DFT results

With DFT (r2SCAN), we obtain for lanthanum platinum gallium germanide (LaPtGa2Ge) in I4mm a NN Pt–Ge separation of 2.44 Å, a NN Pt–Ga separation of 2.48 Å and a NN La–Ge separation of 3.20 Å.

Calculations on B2 K3 Nb3 O12 in P-62m with DFT (r2SCAN) yield an avg. Bader charge (K) of 0.87 e, an avg. Bader charge (Nb) of 2.94 e, an avg. Bader charge (B) of 2.41 e and an avg. Bader charge (O) of -1.36 e.

Calculations on Li6 Mn5 O12 Sb1 in C2 with r²SCAN+U yield a Mn 3d orbital occupancy per atom of 5.0, an occupied Mn 3d band centre relative to the VBM of -3.83 eV, a Sb 5s orbital occupancy per atom of 0.7, an occupied Sb 5s band centre relative to the VBM of -9.43 eV, a Sb 5p orbital occupancy per atom of 1.1 and an occupied Sb 5p band centre relative to the VBM of -6.37 eV.

Calculations on intermetallic Mg4Ag15Al in P4/mmm with DFT (r2SCAN) yield an average Bader volume per Mg atom of 6.2 Å^3, an average Bader volume per Ag atom of 20.6 Å^3 and an average Bader volume per Al atom of 12.2 Å^3.

With DFT (r2SCAN), we obtain for C3 Hf4 N1 in Pm-3m a Hf 5d contribution to N(EF) in states per eV per Hf atom of 0.19, a C 2p contribution to N(EF) in states per eV per C atom of 0.13 and a N 2p contribution to N(EF) in states per eV per N atom of 0.071.

With DFT (r2SCAN), we obtain for lanthanum nickel phosphide (LaNi5P3) in Cmcm a computed E_gap of 0.00 eV.

Calculations on KCoMoS3 in P21/m with DFT (r2SCAN) yield a b-axis hole effective mass of 1.3 m₀ and an effective hole mass mh parallel to [101] of 1.8 m₀.

With hybrid DFT (HSE06), we obtain for Ba8 Bi4 F2 O1 in I4/mmm a computed E_gap of 0.97 eV.